Computed values

We ran SevenNet-l3i5 (machine-learned potential) on Cs2PbSnBr6 in P4/mmm (P4/mmm order with 33% unlike pairs) and found that its average volume per atom is 42.2 Å3/atom.
We ran HSE06@PBE on Mg₃Al₂N₄ in C2/c (-0.75% equibiaxial strain in (010)) and found that its calculated min. direct gap is 4.101 eV.